Formula, Space group, Case, Functional, Remark, Result
C on Ga's site with added H near the interface of Al2O3 on GaN(0001), -, "1.3 Å deep in GaN, interface 1, Ga-face (0001) GaN/Al₂O₃", r2SCAN meta-GGA, one site in one model; includes a wider rearrangement of the stack; the passivant doesn't stay bonded at the defect; not checked against measurements, "dissociation energy for release of a free H atom, defect charge q = -2 in both initial and final states 4.08 eV"
RhSi, Pnma, "Pd migration by the vacancy mechanism, on Si's site, paired with a vacancy of Si, axes b < a < c", PBEsol on r2SCAN geometries, not checked against measurements; activation energies built on it missed their lab check, Em along [010] 0.60 eV; upper limit on the migration energy for diffusion in all three dimensions 1.94 eV; energy of the highest solute–vacancy exchange transition state above the lowest-energy solute–vacancy pair 0.06 eV
non-crystalline In–Ga–Zn oxide with [In]:[Ga]:[Zn] = 5:1:3, -, "O atom (bonded to 3 In and 1 Ga at 1.99 to 2.30 Å), quenched structure 6, no defects", r2SCAN with semicore states, such values missed their lab check; a learned potential made the glass, ¹⁷O quadrupole coupling constant (C_Q) -1.13 MHz
non-crystalline In–Ga–Zn oxide with [In]:[Ga]:[Zn] = 1:1:2, -, "In atom (bonded to 5 O; 3.57 Å from the defect) at an O vacancy (charge +2; the missing O was bonded to 4 Zn; nearest metals Zn at 1.9 Å, Zn at 2.2 Å, Zn at 2.4 Å, Zn at 2.7 Å and Zn at 2.9 Å)", HSE06 on r2SCAN geometries, "such values missed their lab check, which had only other elements; a learned potential made the glass", indium-115 quadrupolar coupling C_Q -190 MHz
Ge(100)-(2×1):H with H–Ge–Ge–H dimers, -, "Hf atom (bonded to 4 Cl and H) of intact adsorbed HfCl4, coverage 0.78 × 10¹⁴ cm⁻²", PBEsol ΔSCF on r2SCAN+rVV10 geometries, "its lab check passed, but had no case like this; its calibration, in a metal, may not carry over; less sure, as electrons probably drifted into a level that the hole pulls down; less sure for a transition metal in a compound", "Hf 4f7/2 binding energy (referenced to the vacuum level of the adsorbate-free surface, calibrated to one measured line) 21.84 eV"
decomposition of surface-bound MoOCl₄ to surface-bound MoOCl₃ and Cl on Mo(321) with 5.4 coadsorbed Si atoms per nm², -, cell cross-section 1.11 nm^2, harmonic transition-state theory on RPBE//rev-vdW-DF2, "it may split as it lands; may be too fast, as any rise to the separated fragments isn't counted; further bonds break past the saddle", log10 of the forward rate constant in s⁻¹ at 200 °C 11.0; log10 of the forward rate constant in s⁻¹ at 300 °C 11.3; log10 of the forward rate constant in s⁻¹ at 400 °C 11.5
the gas-phase ion-pair formation e⁻ + ZrCl(NMe2)2 → ZrCl(NMe2)⁻ + NMe2⁺ (rearranged) + e⁻, -, -, r2SCAN-D4//ωB97X-D3(BJ), not checked against measurements, thermochemical threshold at 0 K 9.11 eV
"hydroxylated monoclinic HfO2(-111), with 2.3 terminal OH and 2.3 bridging OH per nm²", -, "F atom (bonded to C, and to Hf of the surface) of intact adsorbed CF2, coverage 0.76 per nm²", PBEsol ΔSCF on r2SCAN+rVV10 geometries, "its lab check passed, but had no case like this; at best metastable, as a reacted form is lower; a bond of the surface opens", "F 1s binding energy (referenced to the vacuum level of the adsorbate-free surface, calibrated to one measured line) 690.93 eV"
"gallium zinc oxide (amorphous, 2 Ga per 1 Zn)", -, "O atom (bonded to 1 Ga and 2 Zn; 2.99 Å from the defect) at interstitial H (charge +1; as a hydroxyl; nearest metals Ga at 2.3 Å, Zn at 2.4 Å, Ga at 2.5 Å, Ga at 2.5 Å and Zn at 2.6 Å)", r2SCAN meta-GGA, such values missed their lab check; a learned potential made the glass, ¹⁷O quadrupole coupling constant (C_Q) 2.91 MHz; quadrupolar asymmetry 0.52
low quartz (SiO₂), -, "lead atom occupying a silicon lattice site, charge -1, spin 1/2, about C1 symmetry, nucleus: O with 1 Si at 1.58 Å and 1 Pb at 2.13 Å, 2.13 Å from the atom with the most spin", r2SCAN on HSE06 geometries, in a test radical the isotropic part was over 25% off the all-electron value, ¹⁷O isotropic hyperfine coupling constant -121 MHz; ¹⁷O dipolar hyperfine coupling T (A∥ = a_iso + 2T) -30.6 MHz
clean AlN(101̄0) surface, -, "surface Al atom (bonded to 3 N, and to C of the adsorbate; level with the adsorbate-free surface's top heavy atom; one of 2 alike) beside adsorbed RuCp2 (with a ligand detached from its metal), coverage 1.08 × 10¹⁴ cm⁻²", PBEsol ΔSCF on r2SCAN+rVV10 geometries, "its lab check passed, but had no case like this; partly dissociated, with a bond stretched by over 18%", ΔEB(Al 2p3/2) relative to the substrate line 0.38 eV
As vacancy near the pseudomorphic In₀.₅Ga₀.₅As/InP(001) interface, -, "9.6 Å deep in In₀.₅Ga₀.₅As from interface 2, site coordinated by 2 Ga and 2 In", HSE06 hybrid DFT, one site in one model; one charge is only metastable; not converged with the cell's size; this method missed its lab check, thermodynamic charge-state transition energy (+1/-1) from the valence band top of In₀.₅Ga₀.₅As 0.73 eV; distance below the In₀.₅Ga₀.₅As CBM of the Fermi level at which charge states +1 and -1 have equal formation energy -0.22 eV; thermodynamic charge-state transition energy (+1/-1) from the valence band top of InP 1.20 eV; distance below the InP CBM of the Fermi level at which charge states +1 and -1 have equal formation energy 0.12 eV; thermodynamic charge-state transition energy (0/-1) from the valence band top of In₀.₅Ga₀.₅As 0.69 eV; distance below the In₀.₅Ga₀.₅As CBM of the Fermi level at which charge states 0 and -1 have equal formation energy -0.17 eV
"PtSSe on SnS₂ with the Se plane at the interface (Se-Pt-S upward), midway between AbC AbC and AbC BcA stacking", -, "stacking sequence read from the bottom up, capital letters denote anions, lattice-matched by strain", DFT-LDA, not checked against measurements, total energy relative to the AbC AbC-stacked bilayer 22.92 meV per unit cell; perpendicular distance between facing atomic planes of neighbouring layers 2.933 Å; electrostatic potential step Δφ across the slab (vacuum above minus below) -684.6 mV
"gallium zinc oxide (amorphous, 1 Ga per 5 Zn)", -, "Zn atom (neighbours O at 1.86, 1.94, 2.19 and 2.26 Å; nearest metal Zn at 2.84 Å; 2.59 Å from the defect) at interstitial H (charge +1; as a hydroxyl; nearest metals Zn at 2.5 Å, Ga at 2.5 Å, Zn at 2.5 Å, Zn at 2.6 Å and Zn at 2.7 Å)", LAK on r2SCAN geometries, such values missed their lab check; a learned potential made the glass, ⁶⁷Zn quadrupolar coupling constant C_Q -39.1 MHz; quadrupolar asymmetry 0.86
clean Si(001)-2×1, -, "band of the skeletal bend at C bonded to four Si (mixed with the motion of the slab's own bonds; symmetric Si-C stretch of C bonded to four Si; one mode per cell) at the reacting site after the step Si2H6(g) → Si2H5* + H* (at the two atoms of one dimer (bare Si and bare C)), 2.4 nm² cell", r2SCAN+rVV10, not checked against measurements; the product may have lower forms, out-of-plane IR intensity per cell 0.1 km/mol
Ni(CH₂CHCH₂)₂ on the Ni-terminated (100) surface of δ-Ni₂Si (axes b < a < c) bearing 4.8 I atoms per nm², -, cell cross-section 1.05 nm^2, r2SCAN+rVV10//rev-vdW-DF2, "the same calculation in rev-vdW-DF2 missed its lab check on clean surfaces; close to its periodic image, so may depend on the cell's size", adsorption energy E_ads (negative = bound) -1.20 eV
gas-phase dissociation LaH(tBu)2 → La(tBu)2 + H, -, -, PBE0-D3(BJ)//ωB97X-D3(BJ), not checked against measurements, bond dissociation energy (BDE) at 0 K 2.79 eV
polar orthorhombic (Pca21) ZrO2 with Al on 6.25% of the cation sites and Ta on 6.25% of the cation sites, -, "clamped to the polar phase's (001) plane at -2% biaxial strain, in its own lowest orientation, one quasi-random Zr28Al2Ta2O64 cell", r2SCAN meta-GGA, not checked against measurements, total energy difference with respect to the Pca2_1 ferroelectric film -9.4 meV per formula unit
HfN, "Fm3̄m, No. 225", "under (110)[11̄0] shear, all other stress components relaxed", r2SCAN meta-GGA, -, relative volume change at 1.4% shear strain 0.0 %; relative volume change at 3.5% shear strain 0.2 %; relative volume change at 7% shear strain 0.8 %
ordered Hf₀.₅Zr₀.₅O₂, "Pc, No. 7", "zirconium–oxygen divacancy, O site, 2 Hf + 2 Zr neighbours at a mean 2.19 Å, net moment 0 μB at charge +2 and 1 μB at charge +1, metastable form at charge +1", DD-r2SCAN, a lower electronic state was found; the host also self-traps holes; such values missed their lab check, Franck-Condon photoionization energy for hole release from charge +2 5.83 eV
"lanthanum-doped HfO₂ in the polar Pca2_1 phase, La on 6.25% of cation sites with compensating V_O on 1.56% of O sites", -, "(001) film with εxx = εyy = +1% in the film plane, one Hf₃₀La₂O₆₃ SQS supercell, all polar units switched together via the tetragonal phase", HSE06 on r2SCAN+rVV10 geometries, "the tetragonal structure is no minimum here, so the path may pass by others", theoretical energy band gap (at the transition state) 5.1 eV
IrAl₃, "P6₃/mmc, No. 194", "mode I cleavage on (101̄0), Na₃As-type structure, cleaved through a shared atomic plane, Al-terminated on both sides", r2SCAN meta-GGA, "this cut was chosen for its relaxed work, and a flat one may break fewer bonds", cohesive stress at a rigid separation of 1.4 Å 6.56 GPa; cohesive stress at a rigid separation of 1.9 Å 3.20 GPa; cohesive stress at a rigid separation of 2.6 Å 1.73 GPa; cohesive stress at a rigid separation of 3.6 Å 0.78 GPa
amorphous In2O3, -, "O atom (bonded to 4 In; 3.58 Å from the defect) at interstitial H (charge +1; as a hydroxyl; nearest metals In at 2.6 Å, In at 2.7 Å, In at 2.7 Å, In at 2.9 Å and In at 2.9 Å)", r2SCAN meta-GGA, "not checked against measurements; a learned potential made the glass; without the cell's charged background, about 0.2 eV higher per unit of positive charge; with the core hole its sign may differ", O 1s XPS binding energy shift (initial-state approximation) referenced to the mean of all O sites in the defect-free film 0.45 eV; initial-state ΔBE(O 1s) vs. the same atom without the defect 0.09 eV
"initially bare cubic TaN(100), then modified (N replaced by O: 7.8 per nm²)", -, "recoil ejection of O from the surface, PKA: outermost O with 2 O–Ta bonds to the surface, E_PKA = 9.367 eV, direction: outward normal, cell: 0.77 nm², temperature: 0 K, one trajectory", r2SCAN molecular dynamics, -, kinetic energy of O along the surface normal at t = 5.24 fs 7.49 eV; kinetic energy of O along the surface normal at t = 11.57 fs 4.20 eV; kinetic energy of O along the surface normal at t = 20.23 fs 2.28 eV; kinetic energy of O along the surface normal at t = 29.6 fs 1.38 eV; kinetic energy of O along the surface normal at t = 44.1 fs 0.82 eV; kinetic energy of O along the surface normal at t = 60.89 fs 0.61 eV
ferroelectric LiTaO₃, -, "silver atom occupying a tantalum lattice site, atoms exchanged with reservoirs of the pure elements", r2SCAN with HSE06 band edges, not checked against measurements, ΔHf (EF = E_VBM + Eg/2) 12.08 eV; preferred defect charge q with the electron chemical potential at mid-gap -2 e
isolated W adatom on Ru(0001) with 25% Mo in the top layer, -, -, r2SCAN+rVV10, not checked against measurements; the added element's arrangement is assumed, "surface migration energy by the hopping mechanism, easiest direction 1.147 eV"
"Si₂H₆(ads) → SiH₃SiH₂(ads) + H(ads) on MoSi₂(112) (tetragonal, Si termination, I precoverage 5.6 nm⁻²)", -, cell cross-section 1.24 nm^2, harmonic transition-state theory on RPBE//rev-vdW-DF2, "the surface itself rearranges; the barrier may be far too high, as the path may not begin at the reactant's lowest pose; the layer rearranges into a higher form than its reference, and a lower one may exist; the search may have missed a lower arrangement of the layer; the reactant is unbound in this method, so this means little", log10 of the forward rate constant in s⁻¹ at 200 °C -5.6; log10 of the forward rate constant in s⁻¹ at 300 °C -2.7; log10 of the forward rate constant in s⁻¹ at 400 °C -0.6
"indium zinc oxide (amorphous, 1 In per 5 Zn)", -, "O atom (bonded to 1 In and 4 Zn; to 4 Zn without the defect; 3.75 Å from the defect) at an O vacancy holding two H (charge +2; as one H on metal and a hydroxyl; the missing O was bonded to 2 In and 2 Zn; nearest metals Zn at 1.8 Å, In at 2.4 Å, In at 2.4 Å, Zn at 2.8 Å and Zn at 3.6 Å)", LAK on r2SCAN geometries, such values missed their lab check; a learned potential made the glass, ¹⁷O quadrupole coupling constant (C_Q) 2.59 MHz
RhAl, "Pm3̄m, No. 221", "silicon diffusion via vacancies, at an Al lattice site with a paired Al vacancy, rich limits bounded by the pure elements or by spontaneously forming vacancies, no competing compounds included", PBEsol on r2SCAN geometries, the same calculation in r2SCAN missed its lab check; diffusion in real samples may be far faster, activation energy for diffusion including vacancy formation in the rhodium-rich limit 1.99 eV; activation energy for diffusion including vacancy formation in the aluminum-rich limit 3.92 eV
amorphous In-Ga-Zn oxide (In:Ga:Zn = 2:3:1), -, "Ga atom (bonded to 4 O; 3.24 Å from the defect) at interstitial H (charge +1; as a hydroxyl; nearest metals Ga at 2.4 Å, Ga at 2.5 Å, Ga at 3.2 Å, Ga at 3.2 Å and In at 3.5 Å)", r2SCAN meta-GGA, such values missed their lab check; a learned potential made the glass; includes a lasting rearrangement of the glass, C_Q (e²qQ/h) of ⁷¹Ga 22.0 MHz; quadrupolar asymmetry 0.39
the aqueous equilibrium [Ni(C2H3N3)2(H2O)4]²⁺ ⇌ [Ni(C2H2N3)(C2H3N3)(H2O)4]⁺ + H⁺, -, "ligand, in any protonation state: 1,2,4-triazole", r2SCAN-D4/SMD//B3LYP-D4 with 12 explicit outer waters, the same calculation in ωB97M-V/SMD missed its lab check; the method's mean absolute error on like measurements is 2.6 log units, ionisation constant pKa at 25 °C 6.2
"indium zinc oxide (amorphous, 1 In per 1 Zn)", -, "O atom (bonded to 4 In at 2.06 to 2.51 Å), quenched structure 5, no defects", r2SCAN with semicore states, such values missed their lab check; a learned potential made the glass, ¹⁷O quadrupole coupling constant (C_Q) -2.39 MHz